Crystal & Case & Method & Remark & Result \\
\hline
O interstitial in amorphous InGaZnO4 & at a site where it rests at charge 0 as a peroxide ion, with O bonded to Ga at 1.84 Å, In at 2.18 Å, and O bonded to Zn at 1.98 Å, Zn at 2.02 Å & r2SCAN meta-GGA & a learned potential made the glass; not checked against measurements, and a related check on crystals missed; a single hole may be bound too weakly; one site in one model & transition level below conduction band (0/-1) 0.82 eV; transition level below conduction band (-1/-2) 0.92 eV; transition level above valence band (0/-1) 0.72 eV; transition level above valence band (-1/-2) 0.62 eV \\
H interstitial in amorphous In-Ga-Zn-O (In:Ga:Zn = 3:2:1) & 174-atom sample no. 4 & HSE06 (relaxed in HSE06) & a learned potential made the glass; not checked against measurements; the RPA puts such levels lower in energy & transition level below conduction band (+1/-1, between each charge's most stable site, counting only the hydride at -1) -0.98 eV; transition level below conduction band (+1/-1, between each charge's most stable site) -0.68 eV \\
an O vacancy in amorphous In-Ga oxide (In:Ga = 1:1) & 180-atom sample no. 3 & HISS & a learned potential made the glass; not checked against measurements; corrected for the glass's own relaxation & transition level below conduction band (+2/0, between each charge's most stable site) -0.07 eV \\
an O vacancy in amorphous In-Zn oxide (In:Zn = 1:2) & 156-atom sample no. 7 & DD-PBE0 & a learned potential made the glass; not checked against measurements; corrected for the glass's own relaxation & transition level below conduction band (+2/0, between each charge's most stable site) -0.29 eV \\
fluorine substituting for oxygen in amorphous indium gallium oxide with In:Ga = 3:1 & at an O site originally bonded to In at 2.06 Å, In at 2.07 Å, In at 2.10 Å & HSE06 hybrid DFT & a learned potential made the glass; not checked against measurements; one site in one model; in a larger cell the conduction band may take its electrons & transition level below conduction band (+1/-1) -1.05 eV \\
substitutional F at the O site in a-InGaZnO with In:Ga:Zn = 10:1:1 & at an O site originally bonded to In at 2.08 Å, Zn at 2.09 Å, In at 2.11 Å, In at 2.52 Å & r2SCAN meta-GGA & a learned potential made the glass; not checked against measurements; one site in one model; may include the glass's own relaxation; the ion has left its site, so it's more like an interstitial near a neutral vacancy; in a larger cell the conduction band may take its electrons & transition level below conduction band (+1/-1) -1.10 eV \\
Cl on O's site in amorphous In2O3 & at an O site originally bonded to In at 2.05 Å, In at 2.11 Å, In at 2.20 Å, In at 2.23 Å & r2SCAN meta-GGA & a learned potential made the glass; not checked against measurements; one site in one model; the ion has left its site, so it's more like an interstitial near a neutral vacancy; in a larger cell the conduction band may take its electrons & transition level below conduction band (+1/-1) -1.10 eV \\
a-Ga-Zn-O (Ga:Zn = 1:1) containing an O_i defect & at a site where it rests at charge 0 as a peroxide ion, with O bonded to Ga at 1.91 Å, Zn at 2.00 Å, and O bonded to Ga at 1.89 Å, Zn at 2.32 Å & HSE06 hybrid DFT & a learned potential made the glass; not checked against measurements, and a related check on crystals missed; a single hole may be bound too weakly; one site in one model; a lower form of another sort isn't counted & transition level below conduction band (0/-1) 0.90 eV; transition level below conduction band (-1/-2) 2.06 eV; transition level above valence band (0/-1) 2.02 eV; transition level above valence band (-1/-2) 0.86 eV \\
substitutional F at the O site in a-InGaZnO with In:Ga:Zn = 2:1:2 & at an O site originally bonded to Ga at 1.82 Å, Ga at 1.85 Å, Zn at 1.98 Å & HSE06 hybrid DFT & a learned potential made the glass; not checked against measurements; one site in one model; includes a lasting rearrangement of the glass & transition level below conduction band (+1/-1) -0.90 eV \\
a-In-Ga-O (In:Ga = 1:2) containing an O_i defect & at a site where it rests at charge 0 as a peroxide ion, with O bonded to Ga at 1.90 Å, Ga at 1.97 Å, and O bonded to In at 2.15 Å, In at 2.26 Å & HSE06 (relaxed in HSE06) & a learned potential made the glass; not checked against measurements, and a related check on crystals missed; the RPA puts such levels lower in energy; one site in one model & transition level below conduction band (0/-2) 1.29 eV \\
substitutional F at the O site in a-InGaZnO with In:Ga:Zn = 2:1:3 & at an O site originally bonded to Ga at 1.87 Å, Zn at 1.97 Å, Zn at 2.02 Å, Zn at 2.20 Å & HSE06 hybrid DFT & a learned potential made the glass; not checked against measurements; one site in one model; in a larger cell the conduction band may take its electrons; includes a lasting rearrangement of the glass & transition level below conduction band (+1/-1) -0.76 eV \\
substitutional N at the O site in a-InGaZnO with In:Ga:Zn = 4:2:3 & at an O site originally bonded to Ga at 1.88 Å, Zn at 2.05 Å, Zn at 2.06 Å, In at 2.41 Å & HSE06 (relaxed in HSE06) & a learned potential made the glass; not checked against measurements, and a related check on crystals missed; one site in one model & transition level below conduction band (+1/0) 0.83 eV; transition level below conduction band (0/-1) 1.45 eV; transition level above valence band (+1/-1) 1.25 eV; transition level above valence band (+1/0) 1.56 eV; transition level above valence band (0/-1) 0.94 eV \\